Computed values

DFT (r2SCAN) gives Ag₇Ge in Fm3̄m a bulk modulus of 100 GPa.
PET-OMat-S (machine-learned potential) predicts that LaSrZn₂Sn₂ in P3̄m1 has a bulk modulus of 43 GPa.
DFT (r2SCAN) gives CaYPTe in R3m (fixed CaLaPTe cell) a bulk modulus of 39 GPa.
SevenNet-0 (machine-learned potential) predicts that Fe8Pd3Pt2Ni3 in Amm2 has a bulk modulus of 118 GPa.
DFT (PBEsol) gives TiAgCuAl in F4̄3m (fixed ScAgCuAl cell) a bulk modulus of 95 GPa.
DFT (PBEsol) predicts that HgSbP in R3m has a bulk modulus of 27 GPa.
Measurements on Se (hexagonal, P3121) at ambient pressure find a bulk modulus of 9.1 GPa (298 K). DFT (r2SCAN) gives Se in Pm3̄m (at a pressure of 1.5 GPa) a bulk modulus of 84 GPa.
vdW-DF3-opt2 predicts that SrAuP in P63/mmc has a bulk modulus of 69 GPa.